Computed values

PBE0-D3(BJ)//ωB97X-D3(BJ) predicts that the product complex of the gas-phase ligand exchange RhCp(CO)2 + AlH3 → RhH(CO)2 + AlH2Cp (spin multiplicity 1) (remark: not checked against measurements) has a H_rel (298 K, separated reactants as zero) of -110.6 kJ mol⁻¹.
transition-state theory on rev-vdW-DF2//r2SCAN+rVV10 predicts that the reaction BuSH → SBu* + H* (by S-H scission; BuSH = butanethiol) on wz-CoO(0001) with 5.7 bridging OH nm⁻², as a model of the native oxide on cobalt (supercell area 1.40 nm², p_gas = 10 Pa) (remark: this method missed its lab check on sticking probabilities; a lower path may exist; an unconfirmed saddle; includes a rearrangement of the surface; this method nearly closes the oxide's gap; with estimated vibrations) has a log10(k/s⁻¹) from the adsorbed state at 250 °C of 9.2.
HSE06 (relaxed in HSE06) gives amorphous indium gallium oxide (In:Ga = 1:5 in atomic ratio) with interstitial oxygen (at a site where it rests at charge 0 as a peroxide ion, with O bonded to Ga at 1.96 Å, Ga at 1.98 Å, and O bonded to In at 2.06 Å, In at 2.26 Å, Fermi level at the conduction band minimum, against ½O2) (remark: a learned potential made the glass; not checked against measurements, and a related check on crystals missed; one site in one model) a defect formation energy, q = 0 of 1.10 eV, a defect formation energy, q = -1 of 0.10 eV and a defect formation energy, q = -2 of -1.74 eV.
a mean-field microkinetic model on optB88-vdW//rev-vdW-DF2 (worse than guessing on published processes) gives thermal ALD of RhSi on Si-terminated MnP-type RhSi(011) (axes b < a < c) from Rh(C2H4)2Cp, then SiH2I2 (doses: 10 Pa for 2 s then 100 Pa for 10 s, with 5 s purges) (remark: this model missed its lab check; the model has no sink for the precursor's carbon, so any that stays limits growth; no sign that the precursor is stable; some by-products' volatility is assumed) an upper bound of the ALD temperature window, 50–400 °C scan of 400 °C.
DFT-r2SCAN gives NiSi(100) (space group Pnma) (MnP-type structure, axes b < a < c, 15.3 Å slab, cut between atomic planes 0.87 Å apart, with Ni outermost on one side and Si on the other, reconstructed in a cell of 5.56 × 6.69 Å, on the side cut with Ni outermost, for the Si atom 0.03 Å below the outermost atom) (remark: r2SCAN probably overstates the clean faces' magnetism) a Bader charge of 0.25 e and a minimum Si-Ni distance of 2.206 Å.
ωB97M-V/SMD//B3LYP-D4 gives the aqueous oxidation of the Si-Ge bond of Si(OSiH3)3-GeH3 (a cluster model of SiGe under its native oxide) by peracetic acid (3 further explicit waters, etchant at 1 mol/L, multistep oxidation) (remark: this method missed its lab check; the change with temperature is unreliable; ωB97M-V's barriers for Ge and SiGe are far above those from measured etch rates) an effective activation Gibbs energy at 80 °C (maximum rise above the lowest preceding minimum, reactants included) of 99.3 kJ mol⁻¹ and a log10(k_Eyring/s⁻¹) per bond at 80 °C with 1 mol/L etchant of -1.8.
ωB97M-V/C-PCM//B3LYP-D4 with no outer waters and a literature proton hydration energy predicts that the reaction [MoO2F3(H2O)]⁻(aq) ⇌ [MoO2F3(OH)]²⁻(aq) + H⁺(aq) (remark: the same calculation in ωB97M-V/SMD missed its lab check) has an acid dissociation exponent at 25 °C of 10.9.
DFT-r2SCAN gives wurtzite AlN with Ca on 8.33% of the cation sites and Zr on 8.33% of the cation sites ((0001) film at +1% biaxial strain, one quasi-random Al40Ca4Zr4N48 cell, single domain) (remark: not checked against measurements) a piezoelectric tensor element e33 of 1.92 C m⁻², a piezoelectric tensor element e31 of -0.57 C m⁻², a piezoelectric tensor element e15 of -0.27 C m⁻² and an e31,f of -1.38 C m⁻².
DFT-HSE06 predicts that a Ge dangling bond back-bonded to three Ge atoms near the nitrided GeO2/Ge(001) interface (0.9 Å from interface 2 on the Ge side) (remark: one site in one model; this method failed its lab check on Si and SiC) has a thermodynamic transition level ε(0/-1) relative to the Ge valence band maximum of 0.06 eV.
LAK on r2SCAN geometries gives a Zn atom (with a share of the trapped electrons; neighbours O at 1.96, 2.00 and 2.15 Å; nearest metal Zn at 2.60 Å; 1.76 Å from the defect) at an O vacancy holding one H (charge -1; as H on metal; the missing O was bonded to 1 In and 3 Zn; nearest metals Zn at 1.5 Å, Zn at 1.8 Å, In at 2.0 Å, Zn at 2.5 Å and Zn at 3.1 Å) in amorphous In-Zn-O with In:Zn = 1:3 (remark: such values missed their lab check; a learned potential made the glass; it may ionize in a larger cell; metals trap two of the electrons, and in HSE06 such forms are almost never as stable as charge +1) a ⁶⁷Zn quadrupolar coupling constant C_Q of 16.4 MHz and a quadrupolar asymmetry of 0.66.
ωB97M-V//ωB97X-D3(BJ) predicts that e + BH(CO) → CO + BH+ + 2e (dissociative ionization, gas phase) (remark: not checked against measurements) has a thermodynamic energy threshold E_thr at 0 K of 11.66 eV.
LAK on r2SCAN geometries gives an In atom (bonded to 6 O at 2.08 to 2.36 Å) in amorphous In-Ga-Zn oxide (In:Ga:Zn = 3:1:2) (defect-free, quenched sample 7) (remark: such values missed their lab check, which had only other elements; a learned potential made the glass; the sign means little, as η is near 1) a ¹¹⁵In C_Q of -281 MHz.
ωB97M-V/C-PCM//B3LYP-D4 predicts that the aqueous cleavage of the Si-Si bond of Si(OSiH3)2(SiH3)-SiH3 (a cluster model of silicon under its native oxide) by HF (explicit solvation by 3 further H2O, 1 mol dm⁻³ etchant, associative mechanism as an alternative to the lowest route found) (remark: this method missed its lab check) has an effective activation Gibbs energy at 25 °C (maximum rise above the lowest preceding minimum, reactants included) of 103.3 kJ mol⁻¹.
DFT-PBEsol predicts that the step edge parallel to [1-11] between (110) terraces of NiAl (space group Pm-3m) (no reconstruction, monolayer-high, from the (4 3 -1) vicinal surface with 8.2 Å wide terraces) (remark: such dipoles came out smaller than the few measured ones) has a step-induced dipole moment μ per edge repeat (μ > 0 lowers the work function) of 0.174 D.
DD-PBE0 on HSE06 geometries gives B on Si's site next to interstitial H in alpha-quartz SiO2 (space group P3221) (charge -1, spin 1/2, about C1 symmetry) (remark: this charge is never the stable one) a total spin population on the B atoms of 0.00 electrons, a total spin population on the H atoms of 0.83 electrons, a total spin population on the O atoms of 0.17 electrons and a total spin population on the Si atoms of 0.00 electrons.
DFT-r2SCAN predicts that a-InGaZnO4:O_i (remark: a learned potential made the glass; not checked against measurements, and a related check on crystals missed) has a site-to-site standard deviation of the 0/-2 thermodynamic transition level of 0.18 eV and a standard deviation of ε(0/-2) − E_VBM across sites of 0.23 eV.